Computed values

* tetragonal Ba2GeO4 (barium orthogermanate) (space group I4/mmm, #139), (001) facet, slab thickness = 12.9 Å: HSEsol theoretical bandgap energy 3.30 eV
* GaAl2PSb2 (space group Imm2), (100) surface, 8.4 Å film: hybrid DFT (HSE06) theoretical bandgap energy 1.56 eV
* tetragonal Ag3Ba2Se2S2(100) surface (space group I4/mmm, #139), slab thickness = 9.5 Å: DFT (PBEsol) theoretical bandgap energy 0.00 eV
* tetragonal Y2Ge3N4O3(100) surface (space group P-421m, #113), slab thickness = 3.9 Å: DFT (PBEsol) theoretical bandgap energy 1.67 eV
* rhombohedral ZnSe (zinc selenide) (space group R-3m, #166): GLLB-SC theoretical bandgap energy 2.23 eV; vs observed: ZnSe (cubic, F-43m): band gap = 2.6 eV
* HoAu2In (space group Fm-3m): hybrid DFT (HSE06) theoretical bandgap energy 0.00 eV
* LaY5P6 (space group C2/m): hybrid DFT (HSE06) theoretical bandgap energy 0.00 eV
* TaMoTe4 (space group Pmn21), sheet, 1 layer: HSE06+D3(BJ) theoretical bandgap energy 0.00 eV
* tetragonal AuCuCs2Cl6 (space group I4/mmm, #139): DFT (r2SCAN) theoretical bandgap energy 0.49 eV
* K2N2Cl (space group C2/m), (010) surface, 12.6 Å film: hybrid DFT (HSE06) theoretical bandgap energy 0.00 eV
* SnTa, (001)-oriented film, roughly 11 Å in thickness, outermost Sn sites occupied by Ga: DFT (PBEsol) theoretical bandgap energy 0.00 eV
* hexagonal Cu3Rh3Ir(0001) surface (space group P63/m, #176), slab thickness = 10.8 Å: vdW-DF3-opt2 theoretical bandgap energy 0.00 eV